DFT results

compound; space group; case; method; result
Cu3Nb; I4/mmm; -; r2SCAN meta-GGA; "density 8.972 g/cm³; mean distance to the nearest neighbour 2.573 Å; lattice constant a 4.203 Å; lattice constant c 5.942 Å; mean distance from the Cu site to its 12 nearest neighbours 2.706 Å"
CsCl-type RuV; -; (110) in-plane biaxial strain of +3%; r2SCAN meta-GGA; "density 9.208 g/cm³; mean distance to the nearest neighbour 2.562 Å; shortest distance from V to its first shell of neighbours 2.562 Å; longest distance from V to its first shell of neighbours 2.664 Å; strain normal to the (110) plane -2.971 %"
As5Ga4In; I-4m2; -; HSE06 hybrid DFT; "density 5.317 g/cm³; mean distance to the nearest neighbour 2.484 Å; lattice constant a 4.072 Å; lattice constant c 28.94 Å; mean distance from the In site to its 4 nearest neighbours 2.606 Å"
CuIn3P2Se2; P-4m2; -; r2SCAN meta-GGA; "density 5.177 g/cm³; mean distance to the nearest neighbour 2.506 Å; lattice constant a 4.157 Å; lattice constant c 11.65 Å; mean distance from the Cu site to its 4 nearest neighbours 2.431 Å"
Ag2PdTi; Pmmn; -; r2SCAN meta-GGA; "density 9.527 g/cm³; mean distance to the nearest neighbour 2.700 Å; lattice constant a 4.694 Å; lattice constant b 5.412 Å; lattice constant c 5.077 Å; mean distance from the Ag site to its 12 nearest neighbours 2.850 Å"
MoPt4V; Pmmm; -; r2SCAN meta-GGA; "density 17.38 g/cm³; mean distance to the nearest neighbour 2.711 Å; lattice constant a 2.736 Å; lattice constant b 3.898 Å; lattice constant c 8.307 Å; mean distance from the V site to its 12 nearest neighbours 2.740 Å"
MgHg4Se2Te3; R3m; -; r2SCAN meta-GGA; "density 6.938 g/cm³; mean distance to the nearest neighbour 2.744 Å; lattice constant a 4.530 Å; lattice constant c 55.24 Å; mean distance from the Hg site to its 4 nearest neighbours 2.770 Å"
Al9HfNbW; Fmm2; -; GGA-PBEsol; "density 6.163 g/cm³; mean distance to the nearest neighbour 2.686 Å; lattice constant a 5.421 Å; lattice constant b 8.529 Å; lattice constant c 16.27 Å; mean distance from the Hf site to its 12 nearest neighbours 2.823 Å"
AlBGa3P5; Imm2; -; r2SCAN meta-GGA; "density 3.610 g/cm³; mean distance to the nearest neighbour 2.270 Å; lattice constant a 3.704 Å; lattice constant b 3.715 Å; lattice constant c 26.86 Å; mean distance from the P site to its 4 nearest neighbours 2.293 Å"
AlSn3Ta4V4; P2/m; -; r2SCAN meta-GGA; "density 10.75 g/cm³; mean distance to the nearest neighbour 2.696 Å; lattice constant a 5.445 Å; lattice constant b 5.072 Å; lattice constant c 7.333 Å; β of the conventional cell 90.72 °"
N2Ta3V; P3m1; -; GGA-PBEsol; "density 13.73 g/cm³; mean distance to the nearest neighbour 2.105 Å; lattice constant a 3.037 Å; lattice constant c 9.410 Å; mean distance from the V site to its 3 nearest neighbours 2.025 Å"
Ti5Ga; Cmmm; -; GGA-PBEsol; "density 5.333 g/cm³; mean distance to the nearest neighbour 2.810 Å; lattice constant a 3.983 Å; lattice constant b 12.19 Å; lattice constant c 3.966 Å; mean distance from the Ti site to its first shell of neighbours 2.936 Å"